Computed values

r²SCAN molecular dynamics run on free monolayer of h-BN, one impact of a neutral 5 eV F atom, incident along the normal, aimed at a point 0.1 Å from the highest B atom, on a line that passes 0.10 Å from B at the top and 1.38 Å from N at the top, slab at 0 K, depths below the host's highest atom, negative above it (remark: one trajectory, not a mean) finished: potential energy change ΔV at 76.8 fs along the trajectory = 1.61 eV, potential energy change ΔV at 118.8 fs along the trajectory = 2.58 eV
r²SCAN molecular dynamics run on initially clean Cu(110) with 11.2 Cl atoms added per nm², recoil ejection of Cu from the surface, kick along the outward normal to Cu, 3 Cu-Cu and 3 Cu-Cl bonds to the surface, 0.84 Å below the highest atom, 0.72 nm² cell at 0 K, one trajectory at 4.862 eV recoil finished: potential energy change ΔV at 14.69 fs along the trajectory = 0.33 eV, potential energy change ΔV at 27.08 fs along the trajectory = 0.76 eV, potential energy change ΔV at 43.12 fs along the trajectory = 1.48 eV, potential energy change ΔV at 61.64 fs along the trajectory = 2.34 eV, potential energy change ΔV at 80.74 fs along the trajectory = 2.96 eV, potential energy change ΔV at 116.18 fs along the trajectory = 3.23 eV
r²SCAN molecular dynamics run on amorphous HfO2 with 6.7 OH per nm², then modified (added HF: 0.8 per nm²), recoil ejection of F from the surface, individual trajectory of fluorine recoiling perpendicularly outward from 0.48 Å below the slab's highest atom, initial kinetic energy 8.904 eV, 1 F–Hf bond to the surface, 0 K, 1.19 nm² cell (remark: the fragment may still share charge with the slab where its flight was stopped; a learned potential made the glass) finished: potential energy change ΔV at 48.78 fs along the trajectory = 5.12 eV, potential energy change ΔV at 57.78 fs along the trajectory = 5.40 eV
r²SCAN molecular dynamics run on initially bare β-Si3N4(10-10), then modified (added HF: 0.8 per nm²), recoil ejection of SiF from the surface, kick along the outward normal to the group SiF as a whole, which has 3 Si-N bonds to the surface and whose Si lies 1.58 Å below the highest atom, 1.32 nm² cell at 0 K, one trajectory after a recoil of 15.37 eV finished: potential energy change ΔV at 6.87 fs along the trajectory = 2.39 eV, potential energy change ΔV at 14.23 fs along the trajectory = 6.38 eV, potential energy change ΔV at 24.31 fs along the trajectory = 9.15 eV, potential energy change ΔV at 37.81 fs along the trajectory = 10.60 eV, potential energy change ΔV at 52.81 fs along the trajectory = 10.88 eV, potential energy change ΔV at 72.31 fs along the trajectory = 11.56 eV
r²SCAN molecular dynamics run on Si(100)-(2×1), with one H on each dimer atom, after adding 5.1 HF per nm², one impact of a neutral 25 eV Ar atom, incident along the normal, on a line that passes 1.55 Å from F 0.4 Å above the top and 1.44 Å from Si 0.5 Å below the top, slab at 0 K, depths below the host's highest atom, negative above it (remark: one trajectory, not a mean) finished: potential energy change ΔV at 1.2 fs along the trajectory = -0.02 eV, potential energy change ΔV at 7.1 fs along the trajectory = 0.11 eV, potential energy change ΔV at 13 fs along the trajectory = 1.08 eV, potential energy change ΔV at 19 fs along the trajectory = 3.62 eV, potential energy change ΔV at 21.5 fs along the trajectory = 4.23 eV, potential energy change ΔV at 25.4 fs along the trajectory = 4.21 eV
r²SCAN molecular dynamics run on bare tetragonal SrTiO3(001), SrO-ended, recoil ejection of O from the surface, kick along the outward normal to the O atom, which has 1 O-Ti and 4 O-Sr bonds to the surface and is outermost, 1.21 nm² cell at 0 K, one trajectory after a recoil of 10.05 eV (remark: the fragment may still share charge with the slab where its flight was stopped) finished: potential energy change ΔV at 4.98 fs along the trajectory = 1.03 eV, potential energy change ΔV at 10.36 fs along the trajectory = 2.55 eV, potential energy change ΔV at 15.29 fs along the trajectory = 3.75 eV, potential energy change ΔV at 21.96 fs along the trajectory = 4.96 eV, potential energy change ΔV at 29.52 fs along the trajectory = 5.59 eV, potential energy change ΔV at 36.47 fs along the trajectory = 5.80 eV
r²SCAN molecular dynamics run on bare C54-TiSi2(001), recoil ejection of Ti from the surface, kick along the outward normal to Ti, 2 Ti-Ti and 8 Ti-Si bonds to the surface, 0.07 Å below the highest atom, 1.57 nm² cell at 0 K, one trajectory at 7.239 eV recoil finished: potential energy change ΔV at 103.02 fs along the trajectory = 6.02 eV, potential energy change ΔV at 130.84 fs along the trajectory = 6.11 eV
r²SCAN molecular dynamics run on SiO2 (amorphous, 1.4 free OH/nm²), one impact of a neutral 25 eV Ne atom, 0° off-normal, 0 K slab, initial line of flight 0.34 Å from O (z = 0.6 Å) and 1.46 Å from Si (z = 1.2 Å), depth z positive into the slab from the outermost host atom (remark: the total energy wasn't well conserved; one trajectory, not a mean; a learned potential made the glass) finished: potential energy change ΔV at 41.5 fs along the trajectory = 14.77 eV, potential energy change ΔV at 53.5 fs along the trajectory = 16.78 eV, potential energy change ΔV at 101.5 fs along the trajectory = 15.55 eV, potential energy change ΔV at 152.5 fs along the trajectory = 14.80 eV, potential energy change ΔV at 246.5 fs along the trajectory = 11.03 eV, potential energy change ΔV at 324.9 fs along the trajectory = 8.76 eV
r²SCAN molecular dynamics run on bare rutile SnO2(110), recoil ejection of O from the surface, kick 50° from the outward normal at a random open azimuth to the O atom, which has 2 O-Sn bonds to the surface and is outermost, 1.29 nm² cell at 0 K, one trajectory after a recoil of 7.515 eV finished: potential energy change ΔV at 9.06 fs along the trajectory = 2.33 eV, potential energy change ΔV at 20.76 fs along the trajectory = 4.26 eV, potential energy change ΔV at 39.56 fs along the trajectory = 5.35 eV, potential energy change ΔV at 63.69 fs along the trajectory = 5.41 eV, potential energy change ΔV at 93.25 fs along the trajectory = 5.47 eV